Calculated properties

## tetragonal CaAu2GaAl (I-4m2, No. 119)
r²SCAN results
wavelength of the reflectance dip: 570 nm
R_min at the reflectivity dip: 65 %

## monoclinic Sr2Ir2In3 (C2/m, No. 12)
r²SCAN results
mean Sr Bader volume: 19.7 Å³
mean Ir Bader volume: 28.9 Å³
mean In Bader volume: 24.2 Å³

## tetragonal V5Mo4Ni (P4/mmm, No. 123)
r²SCAN results
V 3d orbital occupancy per atom: 3.9
occupied V 3d band centre relative to E_F: -1.78 eV
Mo 4d orbital occupancy per atom: 5.4
occupied Mo 4d band centre relative to E_F: -2.26 eV
Ni 3d orbital occupancy per atom: 8.7
occupied Ni 3d band centre relative to E_F: -2.42 eV

## tetragonal Hf2Ni2Cu2InAl (P-4m2, No. 115)
r²SCAN results
electric field gradient (EFG) V_zz at nickel nuclei: 0.84 ×10²¹ V/m²
EFG asymmetry (Ni): 0.61
absolute value of the nuclear quadrupole coupling constant of nickel: 3.27 MHz
position of the highest-frequency peak in the nickel NQR spectrum: 1.73 MHz
electric field gradient (EFG) V_zz at copper nuclei: 1.12 ×10²¹ V/m²
EFG asymmetry (Cu): 0.54